Compound  Space group  System  Method  Remark  Result
aqueous species Co(C10H12N2O8)(OH)³⁻  -  distorted octahedral, quartet, ligand bound by 2 amine N and 3 carboxyl O; ligand, in any protonation state: ethylenediaminetetraacetate  B3LYP-D4/C-PCM with no outer waters  -  highest ν_harm 3816 cm⁻¹
wurtzite AlN  P63mc  Ge on Al's site next to a vacancy of N, charge -1, spin 1/2, about Cs symmetry, nucleus: Al with 4 N at 1.86 to 1.90 Å, 5.27 Å from the atom with the most spin, mean of 2 alike  r2SCAN on HSE06 geometries  this charge is never the stable one  atomic spin population (Voronoi partitioning) 0.007 electrons
zinc blende GaN with Be on 16.7% of the cation sites and Hf on 16.7% of the cation sites  -  stress-free, one quasi-random Ga32Be8Hf8N48 cell  r2SCAN+rVV10  -  effective coordination number of Ga 4.0; average first-shell bond length of Ga 1.949 Å; effective coordination number of Hf 4.0; average first-shell bond length of Hf 2.034 Å; effective coordination number of Be 3.8; average first-shell bond length of Be 1.818 Å
gaseous Ru(dmae)2  -  name: bis(2-dimethylaminoethoxo)ruthenium  binary-encounter-Bethe (BEB) theory on G0W0 levels//ωB97X-D3(BJ)  not checked against measurements; a ground state's spin is unsure  electron-impact total ionization cross section (TICS) at 50 eV 39.3 Å²; electron-impact total ionization cross section (TICS) at 70 eV 41.5 Å²; electron-impact total ionization cross section (TICS) at 100 eV 40.5 Å²; electron-impact total ionization cross section (TICS) at 200 eV 32.4 Å²; electron-impact total ionization cross section (TICS) at 500 eV 19.1 Å²; electron-impact total ionization cross section (TICS) at 1000 eV 11.6 Å²
a-GaZnO (Ga:Zn = 5:1)  -  Ga atom (neighbours O at 1.79, 1.83, 1.87 and 1.89 Å; nearest metal Ga at 3.05 Å; 4.66 Å from the defect) at an O vacancy holding one H (charge 0; as H on metal; the missing O was bonded to 3 Ga; nearest metals Ga at 1.6 Å, Ga at 1.7 Å, Ga at 2.3 Å, Ga at 3.3 Å and Ga at 3.4 Å)  LAK on r2SCAN geometries  a learned potential made the glass; this form is never the stable one in HSE06  N_s↑ − N_s↓ in the atom's PAW sphere 0.002 electrons; spin-up minus spin-down p occupancy of the atom's PAW sphere 0.002 electrons; net spin of d character in the atom's projector augmented-wave sphere 0.001 electrons
amorphous In-Ga-Zn oxide (In:Ga:Zn = 2:1:3)  -  O atom (bonded to 2 In and 2 Zn; 2.58 Å from the defect) at an O vacancy holding one H (charge -1; as H on metal; the missing O was bonded to 3 In and 1 Zn; nearest metals In at 2.0 Å, In at 2.1 Å, Zn at 2.4 Å, Zn at 3.2 Å and Zn at 3.2 Å)  LAK on r2SCAN geometries  such values missed their lab check; a learned potential made the glass; it may ionize in a larger cell; metals trap two of the electrons, and in HSE06 such forms are almost never as stable as charge +1; includes a lasting rearrangement of the glass  ¹⁷O quadrupolar coupling constant C_Q -3.41 MHz
reaction Ir(MeCp)(cod)* → Ir(cod)* + (MeCp)* on Ir(111) precovered with 3.7 NH per nm²  -  1.61 nm² cell, cod: 1,5-cyclooctadiene  rev-vdW-DF2  this method missed its lab check on clean surfaces' barriers; the layer has a lower arrangement that the search missed; the barrier may be too high, as the path starts above the reactants' lowest state; the search may have missed a lower arrangement of the layer; the saddle is mainly another motion than the bond's breaking  E_TS − E_IS, with the adsorbed reactant as initial state 1.53 eV; transition-state level on the energy profile, with the gas-phase reactant as zero 0.46 eV
self-trapped holes (a peroxide at charge +2) in amorphous In-Zn oxide (In:Zn = 5:1)  -  on atoms within a few Å of an O site at the top of the valence band, originally bonded to In at 2.16 Å, In at 2.16 Å, In at 2.25 Å, In at 2.49 Å, Fermi level at the conduction band minimum, against the perfect film  DFT (r2SCAN)  a learned potential made the glass; not checked against measurements, and a related check on crystals missed; one site in one model  energy required to form the defect in charge state +2 2.00 eV
m-HfO2(010) with TiN(001) top and bottom electrodes and 3.7 additional O atoms per nm²  -  Ti vacancy (in the electrode's outer plane; nearest its centre are Ti at 1.8 Å, O at 2.0 Å and N at 2.1 Å) in a stack  PBEsol on r2SCAN geometries  atoms' shifts narrowly missed their lab check; one small model of the interface; includes a wider rearrangement of the stack; atoms move off their sites  defect-induced initial-state Ti 2p CLS of a single atom at 1.8 Å from the centre of the defect -0.32 eV; defect-induced initial-state O 1s CLS of a single atom at 2.0 Å from the centre of the defect 0.35 eV; defect-induced initial-state N 1s CLS of a single atom at 2.1 Å from the centre of the defect -0.43 eV; defect-induced N 1s core-level binding energy shift (initial-state approximation, mean of 2 atoms at 2.2 Å from the defect centre) -0.69 eV; defect-induced N 1s XPS binding energy shift in the initial-state approximation for the one atom of the lower-valued of 2 types located 2.3 Å from the center of the defect -0.49 eV; defect-induced initial-state N 1s binding-energy shift for one atom 2.3 Å from the defect center (higher-valued of 2 site types at that distance) -0.37 eV
hydroxylated rutile SnO2(110) bearing 4.7 terminal and 4.7 bridging OH nm⁻², in which Br has replaced 7.0 OH nm⁻²  -  1.29 nm² cell  RPBE//r2SCAN+rVV10  sensitive to the slab's thickness  change in vacuum level on surface modification, aligned to the potential in the slab interior 0.32 eV
SiMe3(NMe2) adsorbed on bare amorphous Al2O3  -  coverage 0.90 per nm², intact  ωB97M-V//r2SCAN+rVV10  not checked against measurements; one small patch, and a learned potential made the glass; at best metastable, as a reacted form is lower in r2SCAN+rVV10  adsorption energy, defined as E(adsorbate/surface) − E(surface) − E(free adsorbate) -1.99 eV
ScAl  No. 221  vacancy-mediated Mo diffusion, starting from Mo on Sc's site and a vacancy of Sc, whose lowest pair has Mo moved to Al's site, rich limits set by the pure elements or spontaneous vacancies, ignoring other compounds  PBEsol on r2SCAN geometries  the same calculation in r2SCAN missed its lab check; the whole cell distorts, so it may depend on the cell's size; diffusion in real samples may be far faster  E_a for diffusion, equilibrium c_v, Sc-rich 2.64 eV; E_a for diffusion, equilibrium c_v, Al-rich 1.70 eV